DFT results

## migration of Th along a Σ3 [1-10](111) symmetric tilt grain boundary in fcc-Ir
DFT (PBEsol) results
remark: the same calculation in r2SCAN missed its lab check
migration energy of the Th–vacancy pair on Ir sites along [1-10]: 2.51 eV
migration energy of the Th–vacancy pair on Ir sites along [11-2]: 2.51 eV